Calculated properties

When single Cd atom on suspended single-layer GaS with one V_S in the top face (where it lands from above, in a periodic sheet of 63 atoms) is calculated with r2SCAN+rVV10, the HOMO energy relative to the vacuum level on the atom's side is -5.68 eV and the lowest unoccupied eigenvalue aligned to the electrostatic vacuum potential on the atom's side is -4.07 eV.
When Nb single atom + V_S(top) + V_S(bottom), nearest pair, in free-standing 1T-PtS2 monolayer (where it lands, in a periodic sheet of 46 atoms) is calculated with HSE06+rVV10 on r2SCAN+rVV10 geometries, the HOMO energy relative to the vacuum level on the atom's side is -5.98 eV and the lowest unoccupied eigenvalue aligned to the electrostatic vacuum potential on the atom's side is -4.66 eV.
We ran HSE06+rVV10 on r2SCAN+rVV10 geometries on lone strontium adatom on suspended monolayer 1H-WS2 with one oxygen dopant replacing an S atom of the upper face (where it lands from above, in a periodic sheet of 81 atoms) (remark: the spin state depends on the k-mesh) and found that its HOMO energy relative to the vacuum level on the atom's side is -3.60 eV and its lowest unoccupied eigenvalue aligned to the electrostatic vacuum potential on the atom's side is -3.34 eV.
When one Y atom on free-standing monolayer h-BN with a Stone-Wales defect (where it lands from above, in a periodic sheet of 72 atoms) is calculated with HSE06+rVV10 on r2SCAN+rVV10 geometries (remark: the atom heals the defect), the HOMO energy relative to the vacuum level on the atom's side is -3.60 eV and the lowest unoccupied eigenvalue aligned to the electrostatic vacuum potential on the atom's side is -2.23 eV.
We ran HSE06+rVV10 on r2SCAN+rVV10 geometries on one Pb atom on free-standing monolayer 1H-MoTe2 with two Te vacancies, one in each face and as close as they can be (where it lands, in a periodic sheet of 61 atoms) and found that its HOMO energy relative to the vacuum level on the atom's side is -4.98 eV and its lowest unoccupied eigenvalue aligned to the electrostatic vacuum potential on the atom's side is -4.05 eV.
When lone tantalum adatom on suspended monolayer 1H-MoTe2 with one oxygen dopant replacing an Te atom of the upper face (where it lands from above, in a periodic sheet of 63 atoms) is calculated with HSE06+rVV10 on r2SCAN+rVV10 geometries, the HOMO energy relative to the vacuum level on the atom's side is -5.05 eV and the lowest unoccupied eigenvalue aligned to the electrostatic vacuum potential on the atom's side is -4.34 eV.
When one Nb atom on free-standing monolayer 1H-MoS2 with Nb in place of one Mo (where it lands, in a periodic sheet of 81 atoms) is calculated with r2SCAN+rVV10, the HOMO energy relative to the vacuum level on the atom's side is -4.35 eV and the lowest unoccupied eigenvalue aligned to the electrostatic vacuum potential on the atom's side is -4.05 eV.
We ran r2SCAN+rVV10 on Nb single atom + V_Se(top) + V_Se(bottom), nearest pair, in free-standing 1T-PtSe2 monolayer (where it lands, in a periodic sheet of 46 atoms) and found that its HOMO energy relative to the vacuum level on the atom's side is -5.29 eV and its lowest unoccupied eigenvalue aligned to the electrostatic vacuum potential on the atom's side is -4.83 eV.
When Cd adatom on a free-standing 1H-WS2 monolayer with a nearest-neighbour S divacancy in the top layer (where it lands from above, in a periodic sheet of 79 atoms) is calculated with HSE06+rVV10 on r2SCAN+rVV10 geometries, the HOMO energy relative to the vacuum level on the atom's side is -5.31 eV and the lowest unoccupied eigenvalue aligned to the electrostatic vacuum potential on the atom's side is -4.45 eV.
We ran HSE06+rVV10 on r2SCAN+rVV10 geometries on one Re atom on free-standing monolayer InSe with one Se vacancy in the upper face (where it lands from above, in a periodic sheet of 63 atoms) and found that its HOMO energy relative to the vacuum level on the atom's side is -5.93 eV and its lowest unoccupied eigenvalue aligned to the electrostatic vacuum potential on the atom's side is -4.77 eV.
We ran r2SCAN+rVV10 on single Sr atom on suspended single-layer 1T-PtSe2 with one V_Se in the top face (where it lands from above, in a periodic sheet of 47 atoms) and found that its HOMO energy relative to the vacuum level on the atom's side is -4.76 eV and its lowest unoccupied eigenvalue aligned to the electrostatic vacuum potential on the atom's side is -4.20 eV.